As2 Ga1 La1 Th2 in Imm2 by r²SCAN → energy of formation -1.27 eV/atom
PbGeO3 in R-3 by HSE06+D3 → energy of formation -1.54 eV/atom
Cu2 O3 Zn2 in C2 by r²SCAN → energy of formation -0.98 eV/atom
Mg1 Pb1 Y1 in I4/mmm by GGA-PBE → energy of formation -0.45 eV/atom
Li2 N2 Zr1 in P-3m1 by r²SCAN → energy of formation -1.31 eV/atom
Al1 C1 S1 Sc1 in P6_3mc by r²SCAN → energy of formation -1.09 eV/atom
Cl12 K3 Na3 Tb2 in Ia-3d by r2SCAN+rVV10 → energy of formation -2.40 eV/atom
In1 Pt1 Y1 in P-62m by r²SCAN → energy of formation -1.13 eV/atom
BeCN2 in Cmc21 by r2SCAN+rVV10 → energy of formation -0.61 eV/atom
KHgF3 in Pnma by r²SCAN → energy of formation -2.17 eV/atom
C15 LaPt2 by GGA-PBE → energy of formation -1.07 eV/atom
Mo5 S13 V2 in R3 by r²SCAN → energy of formation -1.01 eV/atom
Cu1 K2 Se4 V1 in Fddd by r2SCAN+rVV10 → energy of formation -1.04 eV/atom
CuAlS2 in P-4m2 by HSE06+D3 → energy of formation -0.95 eV/atom
B4 Se3 Te1 in Pm by HSE06+D3 → energy of formation -0.11 eV/atom
Ba1 Pd1 in Pm-3m by r²SCAN → energy of formation -0.51 eV/atom
β-USi2 in P6/mmm by GGA-PBE → energy of formation -0.33 eV/atom; vs experiment: USi2 (phase not stated): formation enthalpy -31.2 kcal/mol (298 K)
Ca1 Na2 O12 Sb4 in R-3 by r²SCAN → energy of formation -1.92 eV/atom
C4 Ta3 Zr1 in R-3m by r²SCAN → energy of formation -0.79 eV/atom
K2 Pd7 Sb2 in P321 by r2SCAN+rVV10 → energy of formation -0.29 eV/atom
Ba1 N2 O2 Si2 in Cmc2_1 by r²SCAN → energy of formation -2.29 eV/atom
Ba2CdAs2 in Cmc21 by r²SCAN → energy of formation -1.16 eV/atom
monoclinic Na3YCl6 by r2SCAN+rVV10 → energy of formation -2.37 eV/atom
Al6 H1 Sm1 Sr1 Th1 in P3m1 by r²SCAN → energy of formation -0.43 eV/atom
Hf3 In2 N2 in R-3m by r²SCAN → energy of formation -1.11 eV/atom
B1 Na1 O4 Si1 in P6_3 by r²SCAN → energy of formation -2.70 eV/atom
LiNiN in P-6m2 by r2SCAN+rVV10 → energy of formation -0.08 eV/atom
Te1 Th1 in Pm-3m by r2SCAN+rVV10 → energy of formation -1.28 eV/atom
I2 Nb1 in F-43m by r²SCAN → energy of formation -0.48 eV/atom
Au2ZrCl6 in C2/m by r2SCAN+rVV10 → energy of formation -1.27 eV/atom
Ti4Bi2H in I4/mmm by r2SCAN+rVV10 → energy of formation -0.34 eV/atom
Na3Al3(PO4)4 in C2/c by r²SCAN → energy of formation -2.75 eV/atom